Calculated properties

- LiInSn2As4 [I-4], at 3 gigapascals: PBE+D3(BJ) calculated bandgap 0.47 eV
- zinc-blende InP [F-43m]: PBE0 calculated bandgap 1.73 eV [expt.: band gap = 1.35 eV (sphalerite, at Γ)]
- Na2TaNbP4 [C2/m]: PBE ΔH_f -0.52 eV/atom
- Mg3Hg3S4Se2 [Cm]: PBE0@PBE calculated smallest direct gap 2.111 eV